{"compound": "Hf2S3Se", "space_group": "P3m1", "method": "rVV10", "volume [Å³ per atom]": 23.4}